First-principles data

MnRh2O4 (space group Fd-3m), +2.4% biaxial strain in the (001) plane by PBEsol (remark: doubtful) → energy relative to the unstrained cell 7.876 meV/atom
HfZrSi2O8 (space group I-4m2), +3% biaxial strain in the (001) plane by optB88-vdW → energy relative to the unstrained cell 21.54 meV/atom, mean in-plane stress, positive in tension 9.811 GPa
Pd2Pt (space group I4/mmm, no. 139), uniaxially strained by +1% along [100] by SevenNet-0 (machine-learned potential) → energy relative to the unstrained cell 0.678 meV/atom, uniaxial stress, positive in tension 1.352 GPa
BP (space group P63/mmc, no. 194), +1% uniaxial deformation along [1-100], cell otherwise fixed by vdW-DF-cx → energy relative to the unstrained cell 1.996 meV/atom, uniaxial stress, positive in tension 4.030 GPa
Ni2PdPtFe4 (space group Pmm2, no. 25), (100)-plane biaxial strain: -4.5% by EAM (force field) → energy relative to the unstrained cell 23.35 meV/atom, mean in-plane stress, positive in tension -7.907 GPa
Zr4CN3 (space group R-3m, no. 166), (10-10)-plane biaxial strain: -0.75% by PET-OMAD-S (machine-learned potential) → energy relative to the unstrained cell 1.782 meV/atom, mean in-plane stress, positive in tension -3.191 GPa
LiOH (space group P4/nmm, no. 129), uniaxially strained by -2.4% along [110] by PET-MAD-S 1.6+D3(BJ) (machine-learned potential) → energy relative to the unstrained cell 1.247 meV/atom, uniaxial stress, positive in tension -1.966 GPa
SnNiCuAg (space group Pmm2, no. 25), uniaxially strained by +1.5% along [001] by PET-OMat-S (machine-learned potential) → energy relative to the unstrained cell 0.746 meV/atom, uniaxial stress, positive in tension 0.992 GPa
GeSi3C3Sn (space group Pmm2, no. 25), uniaxially strained by -1.5% along [100] by PBE (remark: doubtful) → energy relative to the unstrained cell 2.608 meV/atom
VRuBa2O6 (space group P4/mmm, no. 123), +2% uniaxial deformation along [110], cell otherwise fixed by MACE-MPA-0 (machine-learned potential) → energy relative to the unstrained cell 4.082 meV/atom, uniaxial stress, positive in tension 4.826 GPa
InGaO3 (space group Cm), +1% uniaxial strain along [010] by HSEsol (remark: doubtful: it includes the strain energy of another functional's geometry) → energy relative to the unstrained cell 2.602 meV/atom
ZrHf3O8 (space group P-4m2, no. 115), (110)-plane biaxial strain: -0.8% by LDA → energy relative to the unstrained cell 2.292 meV/atom, mean in-plane stress, positive in tension -4.111 GPa